DFT results

RPBE//rev-vdW-DF2 predicts that the bond scission of adsorbed SiH$_2$ that gives SiH* and H* on iridium (100) (remark: not checked against measurements) has an energy of reaction with all species adsorbed separately of -1.64 eV.